Computed values

Compound & Case & Functional & Remark & Energy to desorb the etch product [eV] \\
\hline
F-covered amorphous Al$_2$O$_3$ (7.2 F atoms/nm²) & reaction Al(PMe3)* + 3 F* → Al vacancy + AlF3(PMe3)(g) at a top Al atom (originally bonded to 2 O and 2 F), 1.11 nm² surface cell & RPBE//r²SCAN+rVV10 & not checked against measurements; one patch of a glass that a learned potential made; the surface is metastable, as it has a lower form & 1.20 \\